crystal, symmetry, theory, result
La9AlSn2, P4/mmm, r²SCAN, bulk modulus B 41 GPa
triclinic AuCm3O6, P-1, r²SCAN, V/N 14.8 Å3/atom
monoclinic CaEu2IrO6, P21/c, r²SCAN, saturation magnetisation μ_0M_s 0.97 T; spin polarisation at the Fermi level 100 %
SrPd6As2, P4/mmm, r²SCAN, real part of the dielectric function at 633 nm -5.0; dielectric loss factor ε″ at 633 nm wavelength 16